Calculated properties

* FrHgF3 in Pm-3m: HSE06 calculated smallest direct band-gap energy E_g,dir 4.40 eV, calculated SOC-corrected band gap 2.25 eV, calculated smallest direct gap including spin–orbit coupling (SOC) 3.88 eV